DFT results

ordered Nb2Te0.5S2.5 (space group No. 8) was studied in SCAN+rVV10 (remark: doubtful: it includes the strain energy of another functional's geometry), where its ΔE_mix vs. C2/m Nb2Te3 and C2/m Nb2S3 equals 67.7 meV atom⁻¹.

Within PBEsol+DMFT, a (001) slab of Nb2Ti2C3 (space group No. 12) (5.3 Å film) is found to have a maximum dynamically screened moment of a d shell in the paramagnetic state of 0.150 μ_B, a largest unscreened (instantaneous) d-shell local moment of 1.694 μ_B and a mass enhancement factor of 1.108.

Pt5Ag (space group P4/mmm) was studied in PET-MAD-S 1.6 (machine-learned potential), where its V/N equals 15.7 Å³ per atom.

Substitutional gallium on the aluminum site (next to 6 Al and 6 Nb) in Al5Nb3 (space group No. 123) (1 in 20) was studied in r2SCAN-L, where its electronic density of states near the Fermi level (within about 0.4 eV) equals 0.432 states/eV per atom.

A sheet of Hf2Zr3Se7Te3 (space group Cm) (1 layer) was studied in HSE06+D3(BJ), where its computed minimum direct band gap equals 0.479 eV.

Within r2SCAN+rVV10, a (010) slab of MnLiF4 (space group No. 14) (7.0 Å film) is found to have a net magnetic moment μ of 0.67 μB per atom.

A (001) slab of MoUC2 (space group No. 62) (16.5 Å film) was studied in DFT-PBEsol, where its electronic density of states near the Fermi level (within about 0.2 eV) equals 0.991 states/eV per atom.

Within DFT-r2SCAN, substitutional cadmium on the indium site in InAg2NaCl6 (space group No. 146) (1 in 4) (remark: doubtful) is found to have a total spin moment ms of the cell of 0.249 μ_B and a largest local magnetic moment (spin contribution) of 0.035 μ_B.

Within r2SCAN+SOC, GaPd6Ba2As (space group No. 166) is found to have a computed bandgap of 0.00 eV.

ordered RuCo4In2.5Ga0.5 (space group No. 139) was studied in PET-OMat-S (machine-learned potential), where its V/N equals 14.3 Å³ per atom.

Within DFT-r2SCAN, the (110) surface of Sc2PtSn (space group P4/mmm) (9.3 Å film) is found to have a surface energy of 0.90 J/m2.

Substitutional germanium on the phosphorus site (site 2 of 6) in ordered W0.25Mo0.75P1.5As0.5 (space group No. 8) (1 in 18) was studied in DFT-PBEsol, where its substitution energy equals 1.06 eV.